First-principles data

trigonal TcMgF₆ (space group P3̄1c, trigonal) was studied in DFT-r2SCAN, where its energy above the hull (EAH) equals 10 meV per atom, its cohesive energy per atom equals 4.65 eV per atom and its crystallographic density D_x equals 3.95 g cm⁻³.
LaPd2H3 (space group Cc) was studied in r2SCAN+SOC, where its spin splitting of the valence band equals 11 meV and its conduction-band spin splitting Δ_c equals 32 meV.
Within DFT-r2SCAN, cubic IrMgNd₄ (space group F4̄3m, cubic) is found to have a real permittivity ε′ at 633 nm of -3.0 and an imaginary dielectric function ε_2(633 nm) of 21.
Within r2SCAN+rVV10, orthorhombic Ta₄AlTe₆Se₂ (space group Imm2, orthorhombic) is found to have an average electron effective mass of 1.00 m_e.
C10H8B2N4F4 (space group C2/m) was studied in r2SCAN+rVV10, where its N 2p orbital occupancy per atom equals 3.3, its occupied N 2p band center relative to the valence band maximum equals -6.04 eV, its F 2p orbital occupancy per atom equals 5.5 and its occupied F 2p band center relative to the valence band maximum equals -5.14 eV.
Within DFT-r2SCAN, tetragonal Cu₂AgSiSe₄ (space group I4̄2m, tetragonal) is found to have a volume of 21.9 Å³ per atom.
Within DFT-r2SCAN, the 119Sn nuclear gamma resonance (NGR) spectrum of Heusler SnNbNi₂ is found to have a Sn IS vs. CaSnO₃ or SnO₂ of 1.15 mm/s and a ΔE_Q(Sn) of 0.00 mm/s.
Within r2SCAN+rVV10, monoclinic PmNaBr₄ (space group P2/m, monoclinic) is found to have a shortest Pm–Br bond length of 2.83 Å and a shortest Na–Br bond length of 2.93 Å.